Calculations on SrPaN2 [R-3m] with DFT (r2SCAN) yield an atomic volume of 16.7 Å³/atom.
With DFT (r2SCAN), we obtain for hexagonal Ti2Ni3Pd3 [P63/mmc] a transport spin polarisation Pt (negative for minority spin) of 0.0 %, a lowest plasma frequency ωp along any direction of 1.91 eV, a largest plasma energy ħω_p along any direction of 1.98 eV, a ρλ product of 50.0 10⁻¹⁶ Ω m², a resistivity–mean free path product along the most favorable axis of 37.5 10⁻¹⁶ Ω m² and a resistivity–mean free path product along the least favorable axis of 60.0 10⁻¹⁶ Ω m².
With r²SCAN+rVV10, we obtain for tetragonal KSbF4 [P4/nmm] an enthalpy of formation of -2.47 eV atom⁻¹.
Calculations on rhombohedral Ca2PBr [R-3m] with r²SCAN+rVV10 yield an enthalpy of formation of -1.81 eV atom⁻¹.